Formula; Space group; Theory; 3d-projected local density of states at the Fermi level per eV per scandium atom; 4d-projected local density of states at the Fermi level per eV per palladium atom; 3p-projected local density of states at the Fermi level per eV per aluminum atom
Sc2MgPd4Al; P4/mmm; r²SCAN; 0.77; 0.20; 0.53